Calculated properties

r2SCAN+rVV10 predicts that an O atom (in C2H6GaO; bonded to H and Ga; accepting an H bond from O, donating an H bond to O) of the adsorbed product of the step O-GaEt2* + H2O → O-GaEt(OH)* + C2H6 (earlier: GaEt3 binds at O-H and loses Et as C2H6) on hydroxylated rutile SnO2(110) with terminal OH groups at 4.7 per nm² and bridging OH groups at 4.7 per nm² (adsorption density 0.78 nm⁻²) (remark: the product may have lower forms) has an O–H bond length of 0.99 angstrom, an O–Ga bond length of 1.84 angstrom, an accepted H-bond length (H···acceptor, O donor) of 1.39 angstrom, a H···A contact length of the donated hydrogen bond (A = O) of 1.71 angstrom and a z coordinate relative to the highest non-hydrogen atom of the slab without adsorbate of 1.1 angstrom.

r²SCAN gives the complex formed by Li at the Mg position and Ga at the Mg position in rock-salt MgO (q = 0) a q_Bader(Mg) for one atom 4.4 Å from the defect center of 1.67 e.

r2SCAN-D4//ωB97X-D3(BJ) gives the gas-phase ion-pair formation e⁻ + AlCl2(SMe) → AlCl2⁻ + SMe⁺ (rearranged) + e⁻ (remark: not checked against measurements) a reaction threshold energy from thermochemistry at 0 K of 9.51 eV.

r²SCAN predicts that Hg substituting for Al at the Σ7 (321)[-111] symmetric tilt grain boundary in fcc Al (one Hg atom per 0.30 nm² of boundary, pulled along its normal at 0 K with the lateral lattice held, 52-site bicrystal 4.9 Å across at its narrowest with boundaries 14 Å apart, strain counted from the clean bicrystal's length, tension positive) (remark: not fully relaxed) has a normal stress at 21% strain of 4.4 GPa.

harmonic transition-state theory on RPBE//rev-vdW-DF2 predicts that the reaction Ir(acac)(CO)* → Ir(acac)* + CO* on Si-terminated IrSi(011) (axes b < a < c) (acac: acetylacetonate) has a log10(kf/s⁻¹) at 200 °C of -4.9, a log10(kf/s⁻¹) at 300 °C of -1.9, a log10(kf/s⁻¹) at 400 °C of 0.3 and a log10 of the reverse rate constant in s⁻¹ at 300 °C, per site at unit coverages of 3.9.

HISS + transition-state theory with r2SCAN prefactors gives O-site vacancy in 1:1 In:Ga amorphous oxide (cation atomic ratio) (180-atom model no. 4) (remark: a learned potential made the glass; not checked against measurements; corrected for the glass's own relaxation) a log10 D0 (cm²/s), q = +2, 100–400 °C of 0.3.

PBEsol ΔSCF on r2SCAN+rVV10 geometries gives a surface O atom (bonded to H and 2 Ti; 1.2 Å below the adsorbate-free surface's top heavy atom) beside reacted NF3 (split into NO (with O from the slab, with no bond to the surface) and 3 × F (on Ti)) on hydroxylated anatase TiO2(001), with 4.7 terminal OH per nm² (coverage 0.78 per nm²) (remark: its lab check passed, but had no case like this; the real surface's full reconstruction is left out; other products may be lower) an O 1s core-level binding energy (CLBE, from the surface's pre-adsorption vacuum level, aligned to one measured peak) of 537.09 eV and an O 1s core-level shift with respect to the substrate line of 1.40 eV.

r²SCAN gives the F-decorated V_N near the interface between Al2O3 and GaN(0001) (N-face GaN(000-1)/Al2O3, interface no. 2, 0.9 Å on the GaN side) (remark: one site in one model; a metastable level in HSE06; the same calculation in HSE06 missed its lab check) an E(+1/0) − EV, with EV of GaN of 1.66 eV.

r2SCAN+rVV10//rev-vdW-DF2 predicts that the reaction Co(acac)3* → Co(CH3C(O)CHC(CH2)O)(acac)2* + H* on Co/Si-terminated CoSi(100) precovered with 1.3 acac per nm² (1.56 nm² cell, acac: acetylacetonate) (remark: the same calculation in rev-vdW-DF2 missed its lab check on clean surfaces' barriers; the slab's lower magnetic state isn't used; it binds differently on the clean surface) has a transition-state energy relative to that on the clean surface, both referenced to the gas phase of 1.32 eV.

PBEsol ΔSCF on r2SCAN+rVV10 geometries gives a surface O atom (bonded to H and 3 La; donating an H bond to F; 0.2 Å below the adsorbate-free surface's top heavy atom) beside reacted ClF3 (split into ClF2 (on La) and F (on La)) on hydroxylated (0001) surface of hexagonal La2O3 with 10.0 OH groups per nm² (adsorption density 0.83 nm⁻²) (remark: its lab check passed, but had no case like this; one of several forms of this termination; the surface is metastable, as it has a lower form; other products may be lower; a little less sure, as it converged slowly) an O 1s core-level binding energy (CLBE, from the surface's pre-adsorption vacuum level, aligned to one measured peak) of 533.94 eV.

r2SCAN with a full core hole predicts that an O atom (neighbours Ga at 1.81 Å (which has 4 O), Zn at 1.94 Å (4 O), In at 2.01 Å (5 O)) in amorphous In-Ga-Zn oxide (In:Ga:Zn = 1:4:1) (defect-free, quenched sample 3, 1 eV broadening, energy scale calibrated to ZnO's measured peak) (remark: not checked against measurements; a learned potential made the glass) has a maximum cross-section σ_max of the 1st of 2 O K-edge absorption peaks of 0.90 Mb and an oxygen K-edge photoabsorption cross section at peak 2 of 2 of 0.82 Mb.

a collision-limit estimate on CCSD(T)//PBE0-D3(BJ) gives the gas-phase reaction InMe2(NiPr2) → InMe2 + NiPr2 (remark: not checked against measurements) a common logarithm of an upper bound on the high-pressure-limit rate constant in s⁻¹ at 400 °C of -0.4.

rev-vdW-DF2 gives C2H5SH* on an otherwise adsorbate-free Ag(111) facet (adsorbed as the whole molecule, 0.87 per square nanometre) a minimum S-Ag distance between adsorbate S and surface Ag of 2.68 angstrom.

DD-r2SCAN gives the complex formed by Y at the Hf position and C at the O position in ordered Hf0.5Zr0.5O2 (Pc) (ordered alloy, lowest-energy configuration for each charge state) (remark: its two charges lie on unlike sites or axes; not checked against measurements) a charge-state transition level (+1/-1) referenced to the VBM of 3.59 eV, a pressure dependence of the (+1/-1) level above EV, d(ET − EV)/dP of 0 meV/GPa and a pressure coefficient of the (+1/-1) transition level relative to the conduction band, as depth below the CBM of 14 meV/GPa.

binary-encounter-Bethe (BEB) theory on G0W0 levels//ωB97X-D3(BJ) predicts that gaseous nacnac (name: the neutral radical of the N,N'-dimethyl-2,4-pentanediiminato ligand) (remark: not checked against measurements) has a total EI cross section (50 eV) of 22.1 Å², a total EI cross section (70 eV) of 23.4 Å², a total EI cross section (100 eV) of 22.8 Å², a total EI cross section (200 eV) of 18.1 Å², a total EI cross section (500 eV) of 10.6 Å² and a total EI cross section (1000 eV) of 6.42 Å².

r2SCAN+rVV10 predicts that the reaction Hf-O + H2 → Hf-H + H-O of one molecule with one Hf-O bond in La2Hf2O7 glass (at the bond with the most stable TS found) (remark: barely checked against measurements; a learned potential made the glass; probably about 0.2 eV too low, to judge by coupled cluster on molecules; the search is unsure in glasses with a metal; the molecule may have easier ways to react) has a ΔE‡ relative to the molecule's lowest minimum beside the bond of 0.11 eV.